First-principles data

Q: What does r2SCAN on HSE06 geometries give for Cd substituting for Ga (Cd_{Ga}) in monoclinic gallium oxide (charge +1, spin 1, on the Ga site with 6 O at a mean 2.00 Å, about Cs symmetry)?
A: The net spin on all the Cd atoms is 0.20 electrons, the net spin on all the Ga atoms is -0.03 electrons and the net spin on all the O atoms is 1.83 electrons.